Simulation summary

Cs4WSeO6 (space group P3)
functional: GGA-PBE
remark: doubtful: it includes the strain energy of another functional's geometry
E_form: -1.59 eV atom⁻¹